r²SCAN+rVV10 shifted to the HSE06 gap gives Rb2LiBS3 (space group C2) a lowest photon energy with direct absorption coefficient α_dir ≥ 1 μm⁻¹ of 4.24 eV, a calculated absorption onset relative to the band gap of 0.16 eV, a lowest photon energy with direct absorption coefficient α_dir ≥ 10 μm⁻¹ of 4.75 eV, a 589 nm absorption coefficient due to k-conserving transitions of 0.00 per μm and an ideal solar cell efficiency for a 0.5 μm thick absorber with direct absorption only of 0.0 %.
r²SCAN+rVV10 shifted to the HSE06 gap predicts that C11H20AuClN4O (space group P-1) has a lowest photon energy with direct absorption coefficient α_dir ≥ 1 μm⁻¹ of 4.10 eV, a calculated absorption onset relative to the band gap of 0.16 eV, a lowest photon energy with direct absorption coefficient α_dir ≥ 10 μm⁻¹ of 4.20 eV, a 589 nm absorption coefficient due to k-conserving transitions of 0.00 per μm and an ideal solar cell efficiency for a 0.5 μm thick absorber with direct absorption only of 0.0 %.
r²SCAN shifted to the HSE06 gap gives Ba2ErPuO6 (space group C2/m) (remark: 4f levels left out) a lowest photon energy with direct absorption coefficient α_dir ≥ 1 μm⁻¹ of 3.99 eV, a calculated absorption onset relative to the band gap of 0.86 eV, a lowest photon energy with direct absorption coefficient α_dir ≥ 10 μm⁻¹ of 5.01 eV, a 589 nm absorption coefficient due to k-conserving transitions of 0.00 per μm and an ideal solar cell efficiency for a 0.5 μm thick absorber with direct absorption only of 0.2 %.
r²SCAN+rVV10 shifted to the HSE06 gap predicts that GdPuCl6 (space group C2) has a lowest photon energy with direct absorption coefficient α_dir ≥ 1 μm⁻¹ of 4.49 eV, a calculated absorption onset relative to the band gap of 0.90 eV, a lowest photon energy with direct absorption coefficient α_dir ≥ 10 μm⁻¹ of 6.20 eV, a 589 nm absorption coefficient due to k-conserving transitions of 0.00 per μm and an ideal solar cell efficiency for a 0.5 μm thick absorber with direct absorption only of 0.1 %.
r²SCAN shifted to the HSE06 gap predicts that Rb2Pb(OH)6 (space group R-3) has a lowest photon energy with direct absorption coefficient α_dir ≥ 1 μm⁻¹ of 4.11 eV, a calculated absorption onset relative to the band gap of 0.33 eV, a lowest photon energy with direct absorption coefficient α_dir ≥ 10 μm⁻¹ of 4.93 eV, a 589 nm absorption coefficient due to k-conserving transitions of 0.00 per μm and an ideal solar cell efficiency for a 0.5 μm thick absorber with direct absorption only of 0.0 %.
r²SCAN shifted to the HSE06 gap gives SrNbVO6 (space group P3) a lowest photon energy with direct absorption coefficient α_dir ≥ 1 μm⁻¹ of 4.41 eV, a calculated absorption onset relative to the band gap of 0.02 eV, a lowest photon energy with direct absorption coefficient α_dir ≥ 10 μm⁻¹ of 4.50 eV, a 589 nm absorption coefficient due to k-conserving transitions of 0.00 per μm and an ideal solar cell efficiency for a 0.5 μm thick absorber with direct absorption only of 0.0 %.
r²SCAN shifted to the HSE06 gap gives Mg5Si2O8F2 (space group P21/c) a lowest photon energy with direct absorption coefficient α_dir ≥ 1 μm⁻¹ of 7.56 eV, a calculated absorption onset relative to the band gap of 0.53 eV, a lowest photon energy with direct absorption coefficient α_dir ≥ 10 μm⁻¹ of 8.18 eV, a 589 nm absorption coefficient due to k-conserving transitions of 0.00 per μm and an ideal solar cell efficiency for a 0.5 μm thick absorber with direct absorption only of 0.0 %.
r²SCAN+U shifted to the HSE06 gap gives SrMn(AsO4)2 (space group C2/m) a lowest photon energy with direct absorption coefficient α_dir ≥ 1 μm⁻¹ of 3.77 eV, a calculated absorption onset relative to the band gap of 0.30 eV, a lowest photon energy with direct absorption coefficient α_dir ≥ 10 μm⁻¹ of 4.03 eV, a 589 nm absorption coefficient due to k-conserving transitions of 0.00 per μm and an ideal solar cell efficiency for a 0.5 μm thick absorber with direct absorption only of 0.5 %.